{"compound": "trigonal LiAgZnS₂", "space_group": "No. 156", "method": "r2SCAN meta-GGA", "density [g/cm³]": 4.62, "energy above the convex hull of competing phases [meV per atom]": 103, "cohesion energy [eV per atom]": 3.15}
{"compound": "YNbCo2Ge2Si2", "space_group": "Immm", "method": "r2SCAN meta-GGA", "density [g/cm³]": 6.75, "energy above the convex hull of competing phases [meV per atom]": 132, "cohesion energy [eV per atom]": 5.14, "Fermi-level density of states [per eV per atom]": 0.41}
{"compound": "cubic TlWO₃", "space_group": "No. 221", "method": "DFT (PBEsol)", "density [g/cm³]": 11.56, "Fermi-level density of states [per eV per atom]": 0.21}
{"compound": "orthorhombic KIO₃", "space_group": "No. 33", "method": "r²SCAN+rVV10", "density [g/cm³]": 4.13, "energy above the convex hull of competing phases [meV per atom]": -98, "cohesion energy [eV per atom]": 3.23, "experiment": "KIO3 (P1): density 3.89 g/cm³ (298 K)"}
{"compound": "brucite (Mg(OH)₂)", "method": "r²SCAN+rVV10", "density [g/cm³]": 2.47, "energy above the convex hull of competing phases [meV per atom]": -21, "cohesion energy [eV per atom]": 4.35, "experiment": "density 2.4 g/cm³ (brucite, synthetic), cohesive energy 2005.9 kJ/mol (298 K)"}
{"compound": "monoclinic CsLi₂(OH)₃", "space_group": "No. 11", "method": "r2SCAN meta-GGA", "density [g/cm³]": 3.22, "energy above the convex hull of competing phases [meV per atom]": -21, "cohesion energy [eV per atom]": 3.74}
{"compound": "RbSbO2", "space_group": "C2/c", "method": "r2SCAN meta-GGA", "density [g/cm³]": 4.68}
{"compound": "monoclinic Zr₃C₂", "space_group": "No. 12", "method": "r2SCAN meta-GGA", "density [g/cm³]": 6.28, "energy above the convex hull of competing phases [meV per atom]": -15, "cohesion energy [eV per atom]": 7.34, "Fermi-level density of states [per eV per atom]": 0.38}
{"compound": "Sr5In4N2", "space_group": "Immm", "method": "r²SCAN+rVV10", "density [g/cm³]": 5.29, "energy above the convex hull of competing phases [meV per atom]": 21, "cohesion energy [eV per atom]": 3.38, "Fermi-level density of states [per eV per atom]": 0.23}
{"compound": "Rb2PdH6", "space_group": "Fm-3m", "method": "r2SCAN meta-GGA", "density [g/cm³]": 3.04, "energy above the convex hull of competing phases [meV per atom]": -18, "cohesion energy [eV per atom]": 2.46}
{"compound": "orthorhombic MoBeGe", "space_group": "No. 63", "method": "r2SCAN meta-GGA", "density [g/cm³]": 7.84, "cohesion energy [eV per atom]": 4.62, "Fermi-level density of states [per eV per atom]": 0.232}
{"compound": "AgPbMgF5", "space_group": "P-1", "method": "r2SCAN meta-GGA", "density [g/cm³]": 6.80, "energy above the convex hull of competing phases [meV per atom]": 7, "cohesion energy [eV per atom]": 4.16}
{"compound": "rhombohedral BaSn₄Te₅", "space_group": "No. 166", "method": "r²SCAN+rVV10", "density [g/cm³]": 6.10, "cohesion energy [eV per atom]": 3.47}
{"compound": "cubic Nb₆InTe", "space_group": "No. 200", "method": "r2SCAN meta-GGA", "density [g/cm³]": 8.97, "energy above the convex hull of competing phases [meV per atom]": -11, "cohesion energy [eV per atom]": 5.59, "Fermi-level density of states [per eV per atom]": 0.96}
{"compound": "hexagonal Sc₂AlB₆", "space_group": "No. 191", "method": "r2SCAN meta-GGA", "density [g/cm³]": 3.55, "energy above the convex hull of competing phases [meV per atom]": 71, "cohesion energy [eV per atom]": 6.04, "Fermi-level density of states [per eV per atom]": 0.23}
{"compound": "TiTa4C5", "space_group": "I4/m", "method": "r2SCAN meta-GGA", "density [g/cm³]": 12.64, "energy above the convex hull of competing phases [meV per atom]": -2, "cohesion energy [eV per atom]": 8.25, "Fermi-level density of states [per eV per atom]": 0.30}
{"compound": "NaSc4Se5", "space_group": "R-3m", "method": "r²SCAN+rVV10", "density [g/cm³]": 4.68, "energy above the convex hull of competing phases [meV per atom]": 17, "cohesion energy [eV per atom]": 4.99, "Fermi-level density of states [per eV per atom]": 0.59}
{"compound": "trigonal AcPaPt₂P₂", "space_group": "No. 164", "method": "r2SCAN meta-GGA", "density [g/cm³]": 11.98, "energy above the convex hull of competing phases [meV per atom]": -18, "cohesion energy [eV per atom]": 6.05, "Fermi-level density of states [per eV per atom]": 0.41}
{"compound": "hexagonal Li₂SO₄", "space_group": "No. 176", "method": "r²SCAN+rVV10", "density [g/cm³]": 2.15, "energy above the convex hull of competing phases [meV per atom]": 37, "cohesion energy [eV per atom]": 4.57, "experiment": "Li2SO4 (P21/c): density 2.22 g/cm³ (given as specific gravity)"}
{"compound": "orthorhombic CaHfO3", "space_group": "Pnma", "method": "r2SCAN meta-GGA", "density [g/cm³]": 6.97, "energy above the convex hull of competing phases [meV per atom]": -38, "cohesion energy [eV per atom]": 7.05}
{"compound": "orthorhombic Lu₃GaZr₂F₂₀", "space_group": "No. 31", "method": "r2SCAN meta-GGA", "density [g/cm³]": 4.43, "energy above the convex hull of competing phases [meV per atom]": 47, "cohesion energy [eV per atom]": 5.71}
{"compound": "Li2AgSn2", "space_group": "I41/amd", "method": "r2SCAN meta-GGA", "density [g/cm³]": 5.53, "energy above the convex hull of competing phases [meV per atom]": 171, "cohesion energy [eV per atom]": 2.66, "Fermi-level density of states [per eV per atom]": 0.31}
{"compound": "trigonal Mn₂CrO₆", "space_group": "No. 162", "method": "r2SCAN meta-GGA", "density [g/cm³]": 5.23, "energy above the convex hull of competing phases [meV per atom]": 60, "cohesion energy [eV per atom]": 5.01, "Fermi-level density of states [per eV per atom]": 0.07}
{"compound": "rhombohedral RbGeBr₃", "method": "r2SCAN meta-GGA", "density [g/cm³]": 3.66, "energy above the convex hull of competing phases [meV per atom]": 16, "cohesion energy [eV per atom]": 2.91}
{"compound": "NaMgSb", "space_group": "P4/nmm", "method": "rev-vdW-DF2", "density [g/cm³]": 3.43, "energy above the convex hull of competing phases [meV per atom]": -110}
{"compound": "YHI2", "space_group": "P3m1", "method": "r²SCAN+D4", "density [g/cm³]": 5.25, "energy above the convex hull of competing phases [meV per atom]": 269}
{"compound": "monoclinic Mg₂V₂O₇", "space_group": "No. 12", "method": "r2SCAN meta-GGA", "density [g/cm³]": 3.29, "energy above the convex hull of competing phases [meV per atom]": 14, "cohesion energy [eV per atom]": 5.74, "experiment": "Mg2V2O7 (triclinic, P-1): density 3.1 g/cm³"}
{"compound": "monoclinic PbAl₂I₂Br₆", "space_group": "No. 12", "method": "rev-vdW-DF2", "density [g/cm³]": 4.13, "energy above the convex hull of competing phases [meV per atom]": 34}
{"compound": "SrCaPd", "space_group": "Pnma", "method": "r2SCAN meta-GGA", "density [g/cm³]": 4.35, "energy above the convex hull of competing phases [meV per atom]": 14, "cohesion energy [eV per atom]": 3.15, "Fermi-level density of states [per eV per atom]": 0.41}
{"compound": "orthorhombic K₂Au₃Pb", "space_group": "No. 51", "method": "DFT-LDA", "density [g/cm³]": 9.08, "Fermi-level density of states [per eV per atom]": 0.37}
{"compound": "orthorhombic SeO₂", "space_group": "No. 40", "method": "r²SCAN+D4", "density [g/cm³]": 4.34, "experiment": "SeO2 (downeyite, P42/mbc): density 4.15 g/cm³"}
{"compound": "orthorhombic RbLiHfSe₃", "space_group": "No. 63", "method": "r²SCAN+rVV10", "density [g/cm³]": 5.60, "energy above the convex hull of competing phases [meV per atom]": -8, "cohesion energy [eV per atom]": 4.43}